Computed values

Task: estimate the DD-RSH-CAM result for Sb substituting for Te in Rb2NaLiTe2 in P-4m2 (1 in 8).
Answer: computed gap between filled and empty levels 1.477 eV, net spin moment of the cell 1 μB and largest spin moment on one atom 0.490 μB

Q: What does vdW-DF2 give for the titanium iridium cobalt silicide TiIrCoSi in No. 216 (remark: not the ground state)?
A: The computed gap between filled and empty levels is 0.039 eV.

Q: What does optB88-vdW give for cesium replacing barium (site 2 of 2) in barium bismuth oxide Ba2Bi2O7 in No. 74 (substitution level 1/8)?
A: The computed gap between filled and empty levels is 0.000 eV.

Task: estimate the hybrid DFT (HSE06) result for antimony replacing tellurium (site 4 of 4) in MgCd2SeTe2 in No. 156 (substitution level 1/12).
Answer: computed gap between filled and empty levels 0.000 eV

Q: What does DFT (PBEsol) give for neutral arsenic on the antimony site in In4PAsSb2 in No. 121 (calculated in a cell of 32 atoms)?
A: The computed gap between filled and empty levels is 0.000 eV.

Q: What does SCAN0 give for nitrogen replacing oxygen in Cs2MoOBr5 in No. 107 (substitution level 1/4)?
A: The computed gap between filled and empty levels is 2.623 eV, the net spin moment of the cell is 3 μB and the largest spin moment on one atom is 0.939 μB.

Task: estimate the hybrid DFT (HSE06) result for the strontium zinc antimonide SrZnSb2 in No. 139.
Answer: computed gap between filled and empty levels 0.000 eV

Q: What does TASK give for vanadium replacing titanium (site 1 of 2) in TiSi3C4 in No. 156 (with 25% vanadium)?
A: The computed gap between filled and empty levels is 0.000 eV.

Q: What does GW (G0W0 from r²SCAN) give for phosphorus replacing zinc (4-fold site) in ordered inverse spinel zinc orthotitanate (substitution level 1/8)?
A: The computed gap between filled and empty levels is 1.522 eV.

Q: What does DFT (PBEsol) give for YHfCoAs2 in P63mc?
A: The computed gap between filled and empty levels is 0.135 eV and the computed widest gap near the Fermi level is 0.207 eV.

Task: estimate the DFT (r2SCAN) result for gold replacing vanadium in zircon-type lanthanum vanadate (substitution level 1/6).
Answer: computed gap between filled and empty levels 0.544 eV

Q: What does DFT (PBEsol) give for V substituting for Ge (site 1 of 2) in GeS2 in Fdd2 (1 in 12)?
A: The computed gap between filled and empty levels is 0.442 eV.

Task: estimate the DFT (PBEsol) result for the copper indium hafnium selenide CuInHfSe4 in No. 74.
Answer: computed gap between filled and empty levels 0.000 eV

Q: What does DFT (PBEsol) give for a neutral missing zinc atom in rubidium thallium zinc antimonide RbTlZn2Sb2 in No. 164 (calculated in a cell of 24 atoms) (remark: doubtful: the moment doesn't fit the electron count, so bands are partly filled on this k-mesh)?
A: The computed gap between filled and empty levels is 0.000 eV.

Task: estimate the r²SCAN+rVV10 result for tellurium replacing copper in copper metasilicate in No. 51 (substitution level 1/8) (remark: not the ground state).
Answer: computed gap between filled and empty levels 0.000 eV

Task: estimate the DD-RSH-CAM result for a neutral missing germanium atom in HfGe2SiO8 in No. 12 (calculated in a cell of 24 atoms).
Answer: computed gap between filled and empty levels 4.361 eV, net spin moment of the cell 4 μB and largest spin moment on one atom 0.837 μB

Q: What does OFR2 give for a neutral Cd vacancy (site 2 of 3) in Rb2Cd5As4 in Cmcm (44-atom cell)?
A: The computed gap between filled and empty levels is 0.000 eV.

Q: What does DFT-LDA give for a neutral missing tin atom (site 5 of 5) in Sn5Ge2Si9 in No. 1 (calculated in a cell of 32 atoms)?
A: The computed gap between filled and empty levels is 0.000 eV.

Q: What does optB88-vdW give for a neutral missing sulfur atom (6-fold site) in Sb2STe2 in No. 8 (calculated in a cell of 30 atoms)?
A: The computed gap between filled and empty levels is 0.039 eV.

Task: estimate the AM05 result for the copper indium gallium selenide Cu2InGaSe4 in No. 121.
Answer: computed gap between filled and empty levels 0.000 eV

Q: What does DD-r²SCANH give for phosphorus replacing carbon (next to 1 H) in ZnC4H2O4 in No. 15 (substitution level 1/16)?
A: The computed gap between filled and empty levels is 4.705 eV, the net spin moment of the cell is 1 μB and the largest spin moment on one atom is 0.175 μB.

Q: What does r²SCAN50 give for oxygen replacing fluorine (site 2 of 4) in barium tetrafluorobromate in No. 82 (substitution level 1/32)?
A: The computed gap between filled and empty levels is 6.583 eV, the net spin moment of the cell is 1 μB and the largest spin moment on one atom is 0.627 μB.

Q: What does DD-PBE0 give for H substituting for O (site 2 of 5) in Li4MoO5 in P-1 (1 in 20)?
A: The computed gap between filled and empty levels is 2.811 eV and the net spin moment of the cell is 1 μB.

Task: estimate the HISS result for a neutral missing oxygen atom (next to 1 Mn and 2 Ti) in titanium manganese oxide TiMnO4 in No. 66 (calculated in a cell of 36 atoms).
Answer: computed gap between filled and empty levels 2.249 eV, net spin moment of the cell 18 μB and largest spin moment on one atom 3.360 μB